formula & symmetry & case & functional & remark & result \\
\hline
the gas-phase ion-pair formation e⁻ + Hf(NMe2)(OEt) → Hf(NMe2)⁺ + OEt⁻ + e⁻ & - & - & r²SCAN-D4//ωB97X-D3(BJ) & not checked against measurements & thermochemical threshold energy at 0 K 9.24 eV \\
P-doped amorphous SiO2 (PSG) with eight Si atoms for every P atom (simulation cell Si32P4O74) & - & one CH4 molecule, energetically preferred site in one glass model, centered 2.99 Å from the nearest atom of the unperturbed network, closest approach H–O at 2.53 Å & r²SCAN+rVV10 & not checked against measurements; the glass is a bond-switching model & solution energy (from the free gas, negative if bound) -0.31 eV; zero-point correction to the solution energy 0.07 eV \\
Dy-doped wurtzite AlN with Dy on 25% of cation sites & - & no applied stress, one SQS realization with cell contents Al36Dy12N48 & HSE & this method missed its lab check; 4f levels left out & calculated band gap (counting any defect levels) 4.10 eV \\
amorphous Ga-Zn oxide (Ga:Zn = 1:2) & - & Zn atom (neighbours O at 1.90, 1.93, 2.05 and 2.24 Å; nearest metal Ga at 3.17 Å; 2.8 Å from the defect) at interstitial H (charge 0; as H on metal; nearest metals Zn at 1.9 Å, Zn at 1.9 Å, Zn at 2.8 Å, Ga at 2.9 Å and Ga at 3.4 Å) & HSE06 on r²SCAN geometries & a learned potential made the glass; the structure isn't a minimum in HSE06; this form is never the stable one in HSE06 & net s spin on the atom (in its PAW sphere) -0.001 electrons; net p spin on the atom (in its PAW sphere) -0.001 electrons; net d spin on the atom (in its PAW sphere) 0.000 electrons \\
CHCC adsorbed on Co(0001) & - & - & RPBE//rev-vdW-DF2 & the same calculation in rev-vdW-DF2 missed its lab check & formation energy (against CH4(g) and H2(g)) 5.47 eV \\
ScRh3B & Pm-3m & r2SCAN structure & HSE & - & mean Fermi velocity 3.93 ×10⁵ m/s \\
adsorbed Mo(C6H6)2 on a bare β-Mo2N (001) surface & - & adsorbed without dissociation, 0.69/nm² & vdW-DF2 & the same calculation in r2SCAN+rVV10 missed its lab check; partly dissociated, with a bond stretched by over 18%; the surface is metastable, as it has a lower form & adsorption energy (negative if bound) -1.24 eV \\
C at the Σ11 (332) symmetric tilt grain boundary about [1-10] in bcc Mo & - & on a Mo site at a distance of 0.8 Å from the grain boundary plane, 1 solute atom per 0.93 nm² of boundary & r²SCAN & this method missed its lab check; the solute relaxes over 1 Å off that site & segregation energy from an interstitial site in bulk Mo (negative if bound) -0.37 eV \\
gas-phase reaction [Hf(vinyl)4]2 → 2 Hf(vinyl)4 & - & - & a collision-limit estimate on PBE0-D3(BJ) & not checked against measurements; at the collision or kT/h limit & log10 of an upper bound on the high-pressure rate constant in s⁻¹ (200 °C) 13.0 \\
Br⁻ formation from gaseous GeClBr2 by electron-induced ion-pair dissociation, leaving GeClBr⁺ & - & - & ωB97M-V//ωB97X-D3(BJ) & not checked against measurements & thermochemical threshold energy at 0 K 7.95 eV \\
Ca-doped tetragonal (P42/nmc) ZrO2 with Ca on 6.25% of cation sites and compensating vacancies on 3.12% of O sites & - & no applied stress, one SQS realization with cell contents Zr30Ca2O62 & HSE06 on r²SCAN+rVV10 geometries & not checked against measurements & calculated band gap (counting any defect levels) 5.61 eV \\
ZnSe & F-43m & Be substituting for Zn at the (111) coherent twin boundary, rotation twin, q = 0 & PBEsol on r²SCAN geometries & not checked against measurements & segregation energy (on the site nearest the fault plane, negative if bound) 0.016 eV; segregation energy (on the lowest site near the fault, negative if bound) -0.003 eV \\